Calculated properties

Task: estimate the DFT (r2SCAN) result for the strontium iridium arsenide SrIr₂As₂ (I4/mmm).
Answer: average DOS within approximately ±0.4 eV of the Fermi level 0.398 states/eV per atom